DFT results

r2SCAN meta-GGA predicts that cubic perovskite BRh₃Sc has a magnetization M of 0.00 μB per atom.